HSE06@PBE run on Y3Si6N11 in P4bm finished: calculated lowest direct band-gap energy E_dir = 4.511 eV